Within r2SCAN, the (100) surface of Hf5ZrN6 (C2/m) (14.5 Å film) is found to have an electron work function of 3.6 eV.